Calculations on the neutral point defect V_Cu (next to 3 Al and 9 Cu) in Ni-Cu-Al compound NiCu2Al (space group Cm) (36-atom host supercell, chemical potentials taken from the elemental phases) with HSE06 (remark: doubtful: it includes the strain energy of another functional's geometry) yield a defect formation energy of 1.15 eV.

Calculations on a neutral Al interstitial in La3AgAl3Ge2 (space group P31m) (27-atom cell, from the pure elements) with N12 (remark: doubtful: it includes the strain energy of another functional's geometry) yield a defect formation energy of 2.28 eV.